Computed values

crystal, symmetry, system, functional, remark, result
Hf7NbC2N2, Pmm2, -, r²SCAN, -, heat of formation -1.06 eV atom⁻¹
PbRb2Cl4, "C2/m, No. 12", -, GGA-PBEsol, -, bulk modulus 13 GPa
Hg2Pb3SSe4, "R3m, No. 160", -, PET-OMat-S (machine-learned potential), -, lowest zone-center optical phonon frequency (negative if imaginary) -44.70 cm-1
HoAgRb2F6, "P4/mmm, No. 123", -, HSE, -, magnetization M 0.40 μ_B/atom
Ta2W3C2N3, P3m1, -, MACE-MPA-0 (machine-learned potential), -, modulus of rigidity (Hill average) 112.5 GPa; isotropic Young's modulus in the Voigt–Reuss–Hill (VRH) scheme 301.1 GPa; C11 491.8 GPa; C12 219.3 GPa; C13 205.2 GPa; C33 564.1 GPa
W2MoS2Se2Te2, P3m1, +3% biaxial strain in the (0001) plane, DFT-LDA, -, R at 589 nm 39.91 %; RI at 589 nm 4.208; k at 589 nm 0.942; RI at 193 nm 1.780; k at 193 nm 1.971
NbZrHf2S8, "P3m1, No. 156", -0.8% uniaxial strain along [1-100], HSE06+D3(BJ), "doubtful: the run may have ended in a false, metastable or unconverged electronic or spin state", N(E) within ~0.4 eV of EF 0.155 states/eV per atom
Cs2PbCl5Br, I4mm, -, r²SCAN+D3(BJ), -, average electron effective mass 0.49 m0